According to PET-OMAD-S (machine-learned potential), Ge2Nb3Sn2Ti (space group P3m1, trigonal) has a formation energy from the elements of -0.2 eV per atom. According to r2SCAN, CoHfMnPt (space group Pmmm, orthorhombic) (remark: doubtful: it relaxed to a cell whose proportions differ from the given one's by over 8%) has a formation energy from the elements of -0.6 eV per atom. At the r2SCAN level, NiTiO3 (nickel titanate) (space group R32, rhombohedral) (under biaxial strain of -1.5% in the (0001) plane) (remark: not the ground state) shows a lattice constant a of 4.928 angstrom, a lattice constant c of 28.02 angstrom, a theoretical density of 5.226 g/cm³, an average nearest-neighbour interatomic distance of 1.945 angstrom, a smallest first-neighbour distance of oxygen of 1.924 angstrom and a longest O–X distance (X = first-shell neighbor) of 2.121 angstrom. As measured, unstrained NiTiO3 (hexagonal, R-3) has a density of 5 g/cm³ (298 K). According to PBEsol, Ni5Si3U (space group P4/mmm, tetragonal) (remark: doubtful) has a magnetic moment of 0.3 Bohr magnetons per atom. According to MACE-MPA-0 (machine-learned potential), NiSi3Zr2 (space group Fmmm, orthorhombic) has a lowest zone-center optical phonon frequency (negative if imaginary) of 63.82 cm⁻¹. According to MACE-MPA-0 (machine-learned potential), AlAs2Ga3N2 (space group Pm, monoclinic) has a formation energy from the elements of -0.3 eV per atom. According to TM, SbSrZr (space group I4/mmm, tetragonal) has a cell volume per atom of 29 Å³ per atom. At the MS-PBEl level, MnIr2Sn (space group Fm-3m) shows a D(E) averaged from about 0.2 eV below to about 0.2 eV above EF of 0.410 states/eV per atom, an average vF of 4.086 10⁵ m/s, a spin polarization near EF of 45.47 % and a largest local magnetic moment (spin contribution) of 3.915 μB. According to r2SCAN, Ag2Al5Cu (space group Cmmm, orthorhombic) (under biaxial strain of -0.75% in the (010) plane) has a cell volume per atom of 15 Å³ per atom. According to PBEsol, CrAs2 (chromium diarsenide) (space group Pnn2, orthorhombic) (P = 5 GPa) has a cell volume per atom of 16 Å³ per atom. According to PET-OMat-S (machine-learned potential), CoMn2Si3 (space group Cmmm, orthorhombic) (remark: not the ground state) has a lowest zone-center optical phonon frequency (negative if imaginary) of 130.6 cm⁻¹. According to PBEsol, C2Ge10SiSn3 (space group Cm, monoclinic) (uniaxially strained by +1.2% along [010]) has a cell volume per atom of 22 Å³ per atom.